DFT results

We ran HSE06 on W2GeSi3 (P4/nmm) (remark: doubtful: it includes the strain energy of another functional's geometry) and found that its formation energy from the elements is -0.25 eV per atom.